{"formula": "orthorhombic K4ZnBeO4", "sg": "I222", "xc": "r²SCAN", "ε(0)": 9.7}
{"formula": "Na3Li(CO3)2", "sg": "C2/m", "xc": "r²SCAN", "ε(0)": 9.7}